Computed values

Within HSE06, Ba2TeSe2S (P1) (remark: doubtful: it includes the strain energy of another functional's geometry) is found to have an energy of mixing from Ba2Se3S and Ba2Te3S in the P1 structure of -0.003 meV/atom.